First-principles data

germanium, Mn_Ge defect, at the measured lattice, charge -2, spin 5/2, about Td symmetry, nucleus: Ge with 4 Ge at 2.44 to 2.45 Å, 6.19 Å from the atom with the most spin, mean of 12 alike by HSE06 (remark: the isotropic part lacks core polarization) → a_iso(⁷³Ge) -1.40 MHz, anisotropic ⁷³Ge hyperfine coupling constant b (A∥ = a + 2b) -0.08 MHz